DFT results

| Formula | System | Method | Remark | net Mo gain per ALD cycle at a substrate temperature of 400 °C [atoms/nm²] |
|---|---|---|---|---|
| thermal ALD of Mo on Mo(110) from Mo(C6H6)2, then H2O2 | doses: 10 Pa for 2 s then 100 Pa for 10 s, with 5 s purges | a mean-field microkinetic model on optB88-vdW//rev-vdW-DF2 (worse than guessing on published processes) | this model missed its lab check; the model has no sink for the precursor's carbon, so any that stays limits growth; saturation is unsure, as dense layers rebuild the surface; unlimited, CVD-like growth from an endless supply of gas, with solid C favoured; the precursor alone deposits more if its residues can form a compound | 300 |